{"formula": "monoclinic Mg2MnCl6", "sg": "#12", "case": "AFM stacking of FM (110) layers", "xc": "rMS-RPBEl", "maximum spin magnetic moment on a single atom [μB]": 4.517}
{"formula": "monoclinic SrAuO2", "sg": "#12", "xc": "DFT (r2SCAN)", "volume per atom [Å^3/atom]": 15.9}
{"formula": "tetragonal Ag4SO5", "sg": "#87", "xc": "DFT (r2SCAN)", "mass density [g/cm3]": 7.649, "average nearest-neighbor distance [Å]": 1.915, "lattice parameter along the a axis [Å]": 8.290, "cell length c [Å]": 3.433, "average distance from the S site to its 6 nearest neighbors [Å]": 1.678}
{"formula": "In2Ga2SSe3", "sg": "Pm", "xc": "rev-vdW-DF2", "E_form [eV per atom]": -0.54}
{"formula": "Al2SnI6", "sg": "R3", "xc": "DFT (r2SCAN)", "remark": "doubtful: it includes the strain energy of another functional's geometry", "E_form [eV per atom]": -0.78}
{"formula": "ZrTiSi", "sg": "I4/mmm", "xc": "BLYP", "calculated electronic band gap [eV]": 0.00}
{"formula": "cubic Sr2UMgO6", "sg": "#225", "xc": "DFT (r2SCAN)", "E_form [eV per atom]": -3.26}
{"formula": "monoclinic Sr2IrInO6", "sg": "#12", "case": "+0.75% (001) biaxial strain", "xc": "DFT (r2SCAN)", "near-Fermi-level density of states (DOS, window half-width ≈ 0.2 eV) [states/eV per atom]": 0.411, "degree of spin polarisation around E_F [%]": -99.98, "maximum spin magnetic moment on a single atom [μB]": 1.163, "ΔE vs. the undeformed cell [meV/atom]": 0.791, "average of the two in-plane principal stresses (tension taken as positive) [GPa]": 1.163}
{"formula": "Hg3SnSeTe3", "sg": "R3m", "xc": "r2SCAN-L", "remark": "doubtful: it includes the strain energy of another functional's geometry", "E_form [eV per atom]": -0.11}
{"formula": "Nb3V3Fe2", "sg": "Fmmm", "case": "Fmmm order with 50% unlike pairs", "xc": "DFT (PBEsol)", "volume per atom [Å^3/atom]": 13.8}
{"formula": "monoclinic NaRuFeP2", "sg": "#5", "xc": "DFT (r2SCAN)", "volume per atom [Å^3/atom]": 14.5}
{"formula": "orthorhombic Mo2WCo5Ni4", "sg": "#25", "case": "pressurized to 2 GPa", "xc": "SevenNet-0 (machine-learned potential)", "volume per atom [Å^3/atom]": 11.7}